Relaxed structures from a DFT study of an ordered monolayer of the thiol C12H26S (R-SH → RS* + H*, R = dodecyl, H* on a surface anion) on bare MgO(100)

They can include metastable forms, forms that only their symmetry keeps from distorting, and reference structures, such as a clean host or a free molecule. Many lattices were held, and may come from another functional. Learned potentials proposed many of the starting structures, and made any amorphous part.

A slab (24 C, 52 H, 15 Mg, 15 O and 2 S atoms), relaxed in rev-vdW-DF2 with the first 10 atoms held:
108
Lattice="-5.9328 2.9664 0 -2.9664 -5.9328 0 0 0 42" pbc="T T F"
O -4.468 -4.457 1
Mg -5.951 -2.973 1.04
Mg -2.985 -2.973 1.04
O -7.435 -1.491 1
O -4.468 -1.491 1
O -1.502 -1.491 1
Mg -5.951 -0.007 1.04
Mg -2.985 -0.007 1.04
Mg -0.018 -0.007 1.04
O -4.468 1.476 1
Mg -4.469 -4.468 3.103
O -5.949 -2.978 3.144
O -2.996 -2.978 3.135
Mg -7.438 -1.484 3.145
Mg -4.474 -1.48 3.142
Mg -1.485 -1.486 3.146
O -5.949 -0.012 3.151
O -2.978 -0.002 3.161
O -0.018 0.002 3.163
Mg -4.474 1.465 3.158
O -4.46 -4.344 5.246
Mg -6.002 -2.909 5.217
Mg -2.925 -2.923 5.205
O -1.494 -1.489 5.224
O -7.466 -1.485 5.287
O -4.477 -1.519 5.276
Mg -3.05 -0.07 5.323
O -4.427 1.474 5.285
Mg -5.898 2.883 5.344
Mg -5.95 -0.006 5.389
H -4.503 -4.744 6.217
S -1.587 0.142 7.723
H -4.061 -3.391 7.862
H -4.169 -0.67 7.984
S -5.483 -0.42 8.248
C -4.352 -4.175 8.59
H -4.688 1.82 8.635
H -5.32 -3.856 9.009
H -2.344 -4.609 9.245
C -5.145 1.055 9.285
H -6.139 1.437 9.564
C -3.296 -4.256 9.683
H -2.685 -2.175 9.682
H -3.31 0.347 10.188
H -3.603 -5.026 10.417
C -3.071 -2.926 10.4
C -4.277 0.777 10.509
H -6.602 -3.087 10.65
H -4.039 -2.529 10.763
H -4.76 0.011 11.145
H -7.066 -0.485 11.203
C -7.007 -3.873 11.318
C -2.103 -3.065 11.573
H -1.47 -0.996 11.657
H -5.011 2.448 11.679
H -5.089 -4.445 12.149
H -2.486 -3.837 12.27
C -1.881 -1.765 12.342
C -6.06 -4.052 12.507
H -5.428 -1.985 12.597
H -2.857 -1.37 12.683
H -5.907 0.642 13.204
H -3.498 1.107 13.19
C -5.828 -2.755 13.286
C -6.885 1.036 13.544
H -6.8 -2.362 13.642
H -0.325 0.138 13.654
H -3.905 -3.3 14.119
H -1.367 -2.705 14.219
C -0.736 -0.639 14.33
C -4.878 -2.91 14.474
H -4.244 -0.842 14.564
H -1.714 -0.249 14.672
H -5.276 -3.681 15.164
C -4.652 -1.611 15.249
H -4.762 1.769 15.19
C -5.739 2.162 15.531
H -8.083 -1.703 15.627
H -5.627 -1.216 15.595
H -2.74 -2.164 16.1
H -6.152 1.388 16.209
C -8.49 -2.475 16.31
C -3.715 -1.772 16.447
H -3.069 0.292 16.558
H -3.536 -5.052 16.651
H -4.124 -2.546 17.126
H -6.582 -3.024 17.172
C -3.492 -0.48 17.232
C -7.558 -2.626 17.512
H -6.92 -0.565 17.575
H -4.468 -0.081 17.568
H -1.59 -1.035 18.11
H -7.968 -3.389 18.202
C -7.335 -1.318 18.272
C -2.573 -0.65 18.443
H -4.914 -4.518 18.567
H -2.379 -3.883 18.6
H -2.99 -1.427 19.114
H -5.425 -1.863 19.178
C -2.368 0.64 19.236
C -6.409 -1.467 19.478
H -3.351 1.027 19.563
H -6.244 -0.501 19.983
H -0.466 0.08 20.146
H -6.833 -2.165 20.22
C -1.457 0.458 20.449
H -4.269 -4.527 20.989
H -1.885 -0.268 21.159

A slab (24 C, 52 H, 15 Mg, 15 O and 2 S atoms), relaxed in rev-vdW-DF2 with the first 10 atoms held:
108
Lattice="-5.9328 2.9664 0 -2.9664 -5.9328 0 0 0 42" pbc="T T F"
O -4.468 -4.457 1
Mg -5.951 -2.973 1.04
Mg -2.985 -2.973 1.04
O -7.435 -1.491 1
O -4.468 -1.491 1
O -1.502 -1.491 1
Mg -5.951 -0.007 1.04
Mg -2.985 -0.007 1.04
Mg -0.018 -0.007 1.04
O -4.468 1.476 1
Mg -4.466 -4.47 3.106
O -2.999 -2.98 3.135
Mg -7.443 -1.491 3.146
Mg -4.474 -1.485 3.137
Mg -1.482 -1.481 3.148
O -5.948 -0.01 3.149
O -5.944 -2.983 3.15
O -2.975 0.001 3.154
O -0.023 0.002 3.163
Mg -4.473 1.475 3.158
Mg -6.006 -2.904 5.244
Mg -2.933 -2.926 5.202
O -1.501 -1.479 5.235
O -4.496 -4.365 5.327
O -7.477 -1.48 5.25
O -4.462 -1.52 5.253
Mg -3.037 -0.064 5.283
Mg -5.942 0 5.33
O -4.421 1.464 5.278
Mg -5.883 2.878 5.408
H -4.444 -4.726 6.317
S -1.133 0.141 7.843
S -6.02 -0.798 7.873
H -3.27 -3.507 8.103
H -6.955 -0.029 8.484
H -3.775 -0.915 8.618
C -3.763 -4.238 8.777
H -4.158 1.486 8.959
H -4.729 -3.788 9.068
C -4.706 -0.603 9.121
H -7.866 -1.947 9.693
C -4.543 0.786 9.723
H -4.921 -1.337 9.916
C -2.882 -4.444 10.008
H -2.217 -2.371 10.046
H -5.526 1.184 10.036
H -2.622 0.31 10.591
H -3.37 -5.167 10.688
C -2.604 -3.134 10.754
C -3.602 0.7 10.927
H -5.951 -3.157 10.993
H -3.558 -2.72 11.133
H -6.593 -0.706 11.547
H -4 -0.055 11.635
C -6.375 -3.918 11.677
C -7.557 -0.307 11.918
H -7.36 -3.523 11.992
H -0.976 -1.208 11.95
H -4.494 -4.487 12.585
H -7.938 -1.065 12.632
C -1.38 -1.957 12.66
C -5.47 -4.071 12.9
H -4.818 -2.008 12.986
H -2.349 -1.549 13.007
H -5.392 0.477 13.508
H -2.942 1.106 13.582
C -5.241 -2.772 13.669
H -8.69 -2.992 13.918
C -6.366 0.874 13.853
H -6.214 -2.365 14.006
H -3.346 -3.357 14.534
H -6.769 0.114 14.552
C -6.142 2.183 14.61
C -4.315 -2.94 14.872
H -1.186 -0.378 14.942
H -3.635 -0.887 14.957
H -4.241 1.631 15.491
H -4.742 -3.698 15.559
C -4.068 -1.643 15.642
C -5.217 2.037 15.819
H -7.526 -1.836 15.891
H -5.036 -1.225 15.977
H -2.177 -2.24 16.507
H -5.639 1.28 16.51
C -7.96 -2.589 16.58
C -3.145 -1.822 16.847
H -3.005 -5.142 16.894
H -2.466 0.23 16.952
H -6.081 -3.163 17.492
H -3.577 -2.585 17.525
C -2.895 -0.535 17.631
C -7.054 -2.734 17.802
H -6.362 -0.688 17.837
H -3.86 -0.119 17.978
H -7.497 -3.469 18.503
C -6.816 -1.415 18.537
H -0.996 -1.125 18.48
H -7.79 -0.982 18.83
C -1.963 -0.72 18.83
H -4.271 -4.578 18.959
H -4.942 -1.973 19.511
H -2.387 -1.489 19.504
C -1.731 0.573 19.61
C -5.929 -1.558 19.773
H -2.677 0.966 20.017
H -5.764 -0.586 20.266
H -6.387 -2.236 20.512
H -1.036 0.424 20.452

A slab (24 C, 52 H, 15 Mg, 15 O and 2 S atoms), relaxed in rev-vdW-DF2 with the first 10 atoms held:
108
Lattice="-8.8991 5.9328 0 -2.9664 -2.9664 0 0 0 42" pbc="T T F"
O -4.468 -1.491 1
O -1.502 -1.491 1
Mg -5.951 -0.007 1.04
Mg -2.985 -0.007 1.04
Mg -0.018 -0.007 1.04
O -7.435 1.476 1
O -4.468 1.476 1
Mg -8.917 2.96 1.04
Mg -5.951 2.96 1.04
O -7.435 4.442 1
Mg -4.466 -1.488 3.149
O -2.995 0.007 3.15
O -0.022 -0.002 3.134
Mg -4.473 1.479 3.101
O -8.918 2.959 3.14
Mg -10.385 4.429 3.137
Mg -7.44 4.447 3.147
O -5.947 -0.01 3.174
Mg -7.443 1.481 3.161
O -5.942 2.946 3.154
Mg -2.913 -0.068 5.234
O -7.439 1.472 5.241
Mg -8.907 5.92 5.244
O -4.451 -1.493 5.27
O -1.497 -1.49 5.257
Mg -5.949 -0.023 5.347
O -4.407 1.484 5.309
Mg -6.024 3.028 5.251
O -7.449 4.459 5.271
Mg -8.933 2.966 5.355
H -4.759 1.419 6.326
S -5.752 0.872 7.784
H -3.345 0.426 7.898
H -7.346 3.355 7.858
S -8.666 3.467 8.148
C -4.169 0.493 8.638
H -8.493 1.158 8.812
H -4.298 -1.659 8.859
H -3.928 1.374 9.254
C -8.651 2.096 9.369
C -4.182 -0.765 9.499
H -2.026 -0.924 9.702
H -9.665 2.082 9.799
H -6.602 2.383 9.918
H -5.067 -0.738 10.161
C -2.92 -0.886 10.355
C -7.568 2.242 10.429
H -7.404 0.109 10.643
H -8.864 5.874 10.693
H -2.814 0.036 10.959
H -7.751 3.14 11.047
C -2.916 -2.094 11.292
C -7.472 0.993 11.306
H -5.342 1.123 11.638
H -9.684 3.868 11.652
H -3.849 -2.098 11.886
H -8.399 0.868 11.894
C -6.263 1.004 12.24
C -10.618 3.826 12.242
H -3.144 1.823 12.444
H -7.591 4.657 12.576
H -1.731 -1.179 12.847
H -6.311 1.892 12.898
C -6.148 -0.252 13.101
C -10.571 2.62 13.178
H -4.009 -0.165 13.416
H -8.439 2.682 13.528
H -4.1 2.602 13.707
H -8.538 5.545 13.77
C -4.93 -0.252 14.023
C -9.369 2.623 14.122
H -1.828 0.573 14.287
H -6.331 3.451 14.425
H -4.957 0.655 14.658
H -9.391 3.543 14.737
C -4.838 -1.485 14.919
C -9.303 1.404 15.041
H -2.705 -1.399 15.279
H -7.163 1.443 15.353
H -2.802 1.392 15.509
H -7.259 4.318 15.649
C -3.639 -1.472 15.866
C -8.085 1.395 15.964
H -9.463 5.291 16.161
H -5.042 2.223 16.277
H -3.677 -0.555 16.486
H -8.086 2.317 16.576
C -0.607 0.274 16.782
C -5.049 3.146 16.888
H -5.88 0.211 17.191
H -10.346 3.328 17.173
H -1.547 0.201 17.359
H -5.97 3.097 17.497
C -11.287 3.245 17.747
C -6.795 0.184 17.808
H -8.227 4.072 17.993
H -3.757 1.003 18.212
H -2.439 -1.782 18.382
H -6.789 1.121 18.395
C -8.264 4.971 18.637
C -3.763 1.959 18.763
H -9.088 2.026 19.072
H -9.208 4.891 19.205
H -5.817 -0.972 19.381
H -4.631 1.942 19.442
C -10.051 1.976 19.608
H -7.086 4.018 20.208
H -10.086 2.829 20.306

A slab (12 C, 26 H, 9 Mg, 9 O and 1 S atoms), relaxed in rev-vdW-DF2 with the first 6 atoms held:
57
Lattice="-5.9328 2.9664 0 -2.9664 -2.9664 0 0 0 42" pbc="T T F"
O -4.468 -1.491 1
O -1.502 -1.491 1
Mg -5.951 -0.007 1.04
Mg -2.985 -0.007 1.04
Mg -0.018 -0.007 1.04
O -4.468 1.476 1
Mg -4.472 -1.486 3.142
Mg -1.496 -1.496 3.143
O -2.984 -0.009 3.138
O -0.019 -0.006 3.141
Mg -4.466 1.477 3.15
O -5.949 -0.007 3.151
Mg -2.98 -0.007 5.217
Mg -0.014 -0.01 5.232
O -4.46 -1.498 5.295
O -1.511 -1.481 5.285
Mg -5.953 -0.002 5.31
O -4.458 1.478 5.282
H -4.12 -1.335 7.787
S -5.676 0.482 8.087
H -3.33 0.208 8.171
C -4.157 -0.465 8.466
H -6.53 -0.333 8.758
H -2.703 -2.535 9.535
H -1.862 -1.016 9.884
C -4.024 -0.87 9.928
C -2.728 -1.638 10.186
H -4.89 -1.498 10.216
H -4.07 0.027 10.575
H -7.13 -0.726 11.252
C -2.564 -2.066 11.643
H -6.334 0.812 11.603
H -3.414 -2.713 11.935
C -7.182 0.168 11.906
H -2.626 -1.175 12.3
H -2.659 1.095 12.946
H -4.843 -0.339 13.345
C -7.007 -0.262 13.362
C -5.692 -0.995 13.622
H -4.888 2.057 13.658
H -7.065 0.629 14.018
H -1.2 -0.108 14.59
H -3.361 -1.567 15.026
C -5.521 -1.465 15.066
C -4.215 -2.22 15.293
H -3.408 0.851 15.344
H -5.57 -0.596 15.75
H -5.677 1.598 16.139
H -7.811 0.095 16.655
C -1.066 0.23 16.72
C -5.702 2.406 16.894
H -1.93 -0.408 16.993
H -4.048 -1.884 17.429
C -5.524 1.808 18.287
H -4.575 1.253 18.37
H -6.343 1.11 18.527
H -5.522 2.593 19.061

A slab (12 C, 26 H, 9 Mg, 9 O and 1 S atoms), relaxed in rev-vdW-DF2 with the first 6 atoms held:
57
Lattice="-5.9328 2.9664 0 -2.9664 -2.9664 0 0 0 42" pbc="T T F"
O -4.468 -1.491 1
O -1.502 -1.491 1
Mg -5.951 -0.007 1.04
Mg -2.985 -0.007 1.04
Mg -0.018 -0.007 1.04
O -4.468 1.476 1
Mg -4.468 -1.489 3.142
Mg -1.498 -1.492 3.144
O -5.95 -0.008 3.148
O -2.985 -0.005 3.144
O -0.016 -0.007 3.145
Mg -4.469 1.476 3.143
Mg -2.973 -0.015 5.247
O -4.466 -1.488 5.282
O -1.497 -1.489 5.27
Mg -5.953 -0.021 5.27
Mg -0.028 0.013 5.252
O -4.461 1.475 5.294
H -5.114 1.43 7.108
S -6.072 1.227 8.086
H -3.344 -0.258 8.746
H -4.77 -1.107 9.356
C -4.108 -0.243 9.548
C -4.911 1.054 9.489
H -4.247 1.933 9.488
H -1.869 -1.761 10.359
H -5.55 1.136 10.385
H -3.345 -2.548 10.917
C -3.442 -0.389 10.919
C -2.672 -1.692 11.116
H -2.763 0.468 11.095
H -4.221 -0.315 11.703
H -6.437 -0.247 12.052
C -2.086 -1.809 12.524
H -4.966 1.962 12.599
H -1.415 -0.948 12.715
C -7.262 -0.143 12.784
H -2.904 -1.714 13.266
H -5.091 -1.617 13.755
C -6.7 -0.24 14.201
H -3.627 0.565 14.245
H -6.037 0.625 14.397
C -2.971 1.429 14.465
H -7.53 -0.15 14.93
H -0.818 -0.045 15.488
C -5.416 -1.649 15.897
H -2.329 -0.844 15.926
H -4.763 -0.783 16.121
C -1.687 0.024 16.172
H -3.3 1.394 16.602
H -5.489 1.501 17.221
C -1.205 -0.096 17.618
H -6.996 0.694 17.694
H -3.538 -2.189 17.863
C -6.367 1.578 17.884
H -2.078 -0.035 18.296
H -6.008 1.52 18.923

A slab (24 C, 52 H, 21 Mg, 21 O and 2 S atoms), relaxed in rev-vdW-DF2 with the first 14 atoms held:
120
Lattice="-8.8991 2.9664 0 -2.9664 -5.9328 0 0 0 42" pbc="T T F"
O -4.468 -4.457 1
Mg -8.917 -2.973 1.04
Mg -5.951 -2.973 1.04
Mg -2.985 -2.973 1.04
O -10.401 -1.491 1
O -7.435 -1.491 1
O -4.468 -1.491 1
O -1.502 -1.491 1
Mg -8.917 -0.007 1.04
Mg -5.951 -0.007 1.04
Mg -2.985 -0.007 1.04
Mg -0.018 -0.007 1.04
O -7.435 1.476 1
O -4.468 1.476 1
Mg -4.48 -4.456 3.109
O -8.922 -2.971 3.146
O -2.99 -2.976 3.149
Mg -10.389 -1.494 3.143
Mg -7.443 -1.501 3.147
Mg -1.501 -1.478 3.14
O -8.922 0.002 3.137
O -5.952 -0.017 3.135
O -0.024 0.003 3.146
Mg -7.419 1.475 3.134
O -5.941 -2.983 3.164
Mg -4.475 -1.493 3.15
O -2.976 -0.007 3.17
Mg -4.468 1.481 3.159
Mg -2.917 -2.924 5.229
Mg -8.911 -0.013 5.236
Mg -5.959 0.004 5.23
O -4.472 1.466 5.234
Mg -8.845 2.907 5.225
O -4.353 -4.46 5.289
Mg -6.03 -2.915 5.33
O -10.408 -1.471 5.268
O -7.444 -1.467 5.272
O -4.484 -1.527 5.288
O -1.488 -1.463 5.29
O -7.435 1.455 5.263
Mg -8.929 -2.974 5.369
Mg -3.064 -0.067 5.353
H -4.722 -4.456 6.27
H -7.485 -1.291 7.644
S -5.872 -4.49 7.751
H -3.053 -3.105 7.928
S -9.157 -2.946 8.132
H -8.101 -3.818 8.241
C -8.143 -1.467 8.512
H -8.857 -0.627 8.578
H -3.809 -5.334 8.729
C -4.449 -4.454 8.916
C -3.605 -3.18 8.889
H -4.259 -2.29 8.931
H -5.751 -0.288 9.076
H -1.162 -1.749 9.246
H -6.714 -2.515 9.731
C -7.322 -1.593 9.788
H -4.863 -4.585 9.93
C -2.607 -3.161 10.05
H -10.841 -1.078 9.978
C -6.406 -0.382 9.966
H -7.01 0.545 9.998
C -1.769 -1.889 10.163
H -2.441 -1.011 10.211
H -4.045 0.925 10.495
H -7.989 -1.706 10.662
H -8.268 2.47 10.712
H -3.17 -3.292 10.995
H -4.891 -1.366 11.161
C -5.532 -0.464 11.216
H -9.094 0.165 11.339
C -4.659 0.775 11.405
C -9.759 1.049 11.394
H -5.307 1.67 11.477
C -8.912 2.303 11.598
H -0.675 0.222 11.664
H -5.263 -3.79 11.959
H -6.173 -0.604 12.109
H -9.51 -2.285 12.201
H -1.486 -2.078 12.295
H -3.088 -0.18 12.55
C -3.758 0.698 12.635
H -7.379 1.347 12.792
C -5.891 -3.974 12.853
H -6.563 -3.098 12.928
C -8.041 2.232 12.853
C -10.159 -2.451 13.083
H -10.818 -1.563 13.142
H -3.513 -2.633 13.382
H -4.38 0.514 13.534
H -7.775 -1.146 13.674
H -8.686 2.062 13.738
H -4.331 -4.917 14.025
C -4.996 -4.034 14.091
H -8.653 -3.431 14.287
C -4.155 -2.774 14.275
C -9.296 -2.531 14.341
H -4.82 -1.891 14.304
C -8.421 -1.298 14.561
H -9.06 -0.396 14.622
H -1.811 -1.411 14.751
H -5.624 -4.194 14.99
H -6.01 0.007 15.14
H -9.949 -2.68 15.224
H -2.618 -3.677 15.506
C -3.278 -2.787 15.526
H -6.912 -2.295 15.742
C -2.429 -1.524 15.662
H -3.095 -0.642 15.683
C -7.544 -1.39 15.811
C -6.664 -0.158 16.013
H -7.274 0.751 16.139
H -3.918 -2.902 16.423
H -8.19 -1.539 16.697
C -1.53 -1.52 16.896
H -0.915 -0.607 16.946
H -6.019 -0.256 16.901
H -9.745 0.581 16.893
H -2.127 -1.574 17.821

A slab (24 C, 52 H, 21 Mg, 21 O and 2 S atoms), relaxed in rev-vdW-DF2 with the first 14 atoms held:
120
Lattice="-8.8991 2.9664 0 -2.9664 -5.9328 0 0 0 42" pbc="T T F"
O -4.468 -4.457 1
Mg -8.917 -2.973 1.04
Mg -5.951 -2.973 1.04
Mg -2.985 -2.973 1.04
O -10.401 -1.491 1
O -7.435 -1.491 1
O -4.468 -1.491 1
O -1.502 -1.491 1
Mg -8.917 -0.007 1.04
Mg -5.951 -0.007 1.04
Mg -2.985 -0.007 1.04
Mg -0.018 -0.007 1.04
O -7.435 1.476 1
O -4.468 1.476 1
Mg -4.47 -4.446 3.147
O -8.919 -2.982 3.137
Mg -10.385 -1.488 3.14
Mg -4.479 -1.497 3.104
Mg -1.488 -1.495 3.149
O -8.92 -0.005 3.145
O -5.939 -0.017 3.15
O -0.022 0 3.138
Mg -7.449 1.471 3.141
Mg -4.466 1.48 3.147
O -5.939 -2.97 3.169
O -2.993 -2.958 3.151
Mg -7.437 -1.491 3.158
O -2.993 -0.017 3.156
Mg -8.927 -2.962 5.236
Mg -2.919 -3.023 5.225
O -7.422 -1.485 5.234
Mg -6.017 0.049 5.238
Mg -2.918 0.042 5.244
Mg -0.009 -0.017 5.242
O -4.445 -4.438 5.273
O -10.4 -1.505 5.265
O -1.509 -1.482 5.283
O -4.497 1.435 5.268
O -7.442 1.496 5.277
Mg -6.047 -3.049 5.403
O -4.381 -1.446 5.36
Mg -8.913 -0.013 5.384
H -4.66 -1.599 6.359
H -8.722 -2.613 7.645
S -5.767 -2.209 7.822
H -2.272 0.686 7.973
H -10.345 -2.13 8.244
S -8.854 -0.271 8.178
H -7.507 -0.478 8.284
H -3.683 -3.377 8.355
C -9.26 -2.039 8.421
C -4.693 -3.324 8.804
C -5.286 -4.724 8.95
H -5.862 1.31 9.046
H -6.36 -4.636 9.196
H -2.191 -1.592 9.34
H -3.514 -5.69 9.764
H -4.567 -2.87 9.801
C -8.849 -2.585 9.783
H -7.757 -2.463 9.888
H -7.356 1.758 9.885
C -6.254 1.87 9.92
C -1.617 0.38 10.025
C -2.261 -0.983 10.262
H -5.887 -0.8 10.466
H -3.343 -0.844 10.457
H -9.321 -1.994 10.587
H -2.193 -3.725 10.803
H -4.59 -4.982 10.974
H -9.441 1.086 11.217
C -5.717 1.228 11.2
H -4.611 1.274 11.195
C -1.621 -1.737 11.426
H -7.276 -0.256 11.412
C -6.168 -0.222 11.369
C -2.259 -3.094 11.71
H -3.341 -2.961 11.903
H -5.838 -2.929 11.903
H -6.039 1.821 12.077
H -10.968 -2.871 12.239
H -1.674 -1.111 12.339
C -5.592 -0.898 12.612
H -4.486 -0.895 12.556
H -9.428 -0.94 12.726
C -6.09 -2.33 12.802
H -7.197 -2.328 12.854
C -10.521 -0.856 12.892
C -11.102 -2.246 13.143
H -3.297 -5.134 13.29
H -2.805 0.885 13.336
H -5.847 -0.302 13.51
H -7.874 0.962 13.666
H -1.736 -3.206 13.806
C -5.527 -3.019 14.045
H -4.421 -3.03 13.994
H -7.151 -4.431 14.249
C -6.043 -4.444 14.225
H -9.377 -2.99 14.218
C -10.478 -2.949 14.347
C -8.043 1.571 14.576
H -2.748 -1.214 14.731
H -9.141 1.607 14.709
H -5.781 -2.422 14.942
H -7.794 -1.164 15.102
H -10.649 -2.34 15.257
H -4.412 -5.125 15.479
C -2.554 0.8 15.486
H -4.156 -0.643 15.624
C -3.051 -0.639 15.628
H -6.31 0.839 15.639
C -7.408 0.873 15.779
C -7.945 -0.541 15.998
H -9.028 -0.525 16.206
H -5.824 -4.548 16.376
H -7.578 1.484 16.686
H -7.447 -1.041 16.844
H -2.895 -2.381 16.942
H -1.438 -1.357 16.912
C -2.54 -1.339 16.886
H -2.884 -0.818 17.795

A slab (24 C, 52 H, 21 Mg, 21 O and 2 S atoms), relaxed in rev-vdW-DF2 with the first 14 atoms held:
120
Lattice="-8.8991 2.9664 0 -2.9664 -5.9328 0 0 0 42" pbc="T T F"
O -4.468 -4.457 1
Mg -8.917 -2.973 1.04
Mg -5.951 -2.973 1.04
Mg -2.985 -2.973 1.04
O -10.401 -1.491 1
O -7.435 -1.491 1
O -4.468 -1.491 1
O -1.502 -1.491 1
Mg -8.917 -0.007 1.04
Mg -5.951 -0.007 1.04
Mg -2.985 -0.007 1.04
Mg -0.018 -0.007 1.04
O -7.435 1.476 1
O -4.468 1.476 1
Mg -4.479 -4.454 3.143
O -8.922 -2.972 3.137
O -5.946 -2.979 3.148
Mg -10.383 -1.48 3.147
Mg -4.476 -1.493 3.149
Mg -1.493 -1.501 3.103
O -5.949 -0.006 3.139
Mg -4.47 1.489 3.14
O -2.976 -2.965 3.154
Mg -7.432 -1.492 3.153
O -8.926 0.005 3.165
O -2.973 -0.018 3.152
O -0.034 -0.015 3.152
Mg -7.441 1.465 3.154
Mg -8.914 -2.983 5.242
Mg -3.044 -3.02 5.241
Mg -11.827 -2.93 5.233
O -10.405 -1.478 5.243
Mg -5.949 -0.01 5.244
Mg -3.05 0.059 5.243
O -4.471 -4.477 5.281
O -7.41 -1.51 5.264
O -4.442 -1.479 5.265
O -7.442 1.484 5.274
O -4.494 1.48 5.271
Mg -5.956 -2.952 5.351
O -1.552 -1.415 5.367
Mg -8.829 -0.094 5.427
H -1.433 -1.758 6.354
H -8.991 2.58 7.635
S -9.668 0.235 7.88
S -5.719 -3.269 8.042
H -4.407 -2.993 8.254
H -6.009 -0.12 8.31
C -8.929 1.818 8.442
H -7.851 1.669 8.621
H -7.477 -1.974 8.962
H -3.107 -4.47 9.145
C -6.407 -2.052 9.223
C -5.772 -0.665 9.245
H -4.669 -0.745 9.299
H -1.786 -0.449 9.478
C -0.701 -0.555 9.675
H -8.904 -3.801 9.772
C -3.075 -5.127 10.034
H -6.339 -2.509 10.223
H -10.898 -2.265 10.264
H -7.401 0.178 10.392
H -3.433 -2.407 10.539
C -6.299 0.106 10.463
H -9.509 1.706 10.523
H -4.604 1.432 10.703
C -5.709 1.502 10.655
H -4.87 -4.405 11
C -3.78 -4.437 11.198
H -8.902 -1.714 11.252
C -3.262 -3.023 11.444
H -6.093 -0.492 11.372
H -2.162 -3.052 11.567
C -9.21 -3.753 11.921
H -7.35 2.203 11.876
H -3.602 -0.305 11.99
H -3.66 -5.043 12.119
C -8.689 -2.334 12.146
H -7.586 -2.356 12.242
H -4.993 -2.326 12.546
C -3.89 -2.343 12.657
H -8.991 0.378 12.711
H -5.996 1.555 12.8
C -3.377 -0.923 12.882
H -2.272 -0.944 12.956
H -10.391 -1.641 13.287
C -9.288 -1.66 13.381
H -6.63 -4.151 13.452
H -3.693 -2.953 13.561
C -8.777 -0.237 13.608
H -7.673 -0.252 13.704
C -3.952 -0.25 14.127
H -5.058 -0.225 14.058
H -9.063 2.479 14.204
C -6.387 -4.768 14.339
H -9.073 -2.274 14.276
H -5.281 -4.798 14.386
H -1.585 -2.503 14.737
C -9.382 0.433 14.841
H -6.668 -2.071 14.866
H -3.722 -0.868 15.017
C -8.86 1.847 15.091
H -7.757 1.819 15.194
H -8.036 -4.072 15.559
C -6.928 -4.086 15.594
H -3.222 -4.327 15.702
H -9.18 -0.191 15.732
C -6.406 -2.659 15.765
H -5.301 -2.681 15.798
H -1.669 -0.444 16.228
C -0.569 -0.461 16.331
H -6.66 -4.687 16.486
C -3.017 -4.976 16.57
H -10.824 -2.008 16.727
C -6.941 -1.96 17.013
H -8.043 -1.924 17.005
H -6.572 -0.923 17.086
H -9.255 1.876 17.215
H -3.485 -4.513 17.453
H -6.634 -2.492 17.928
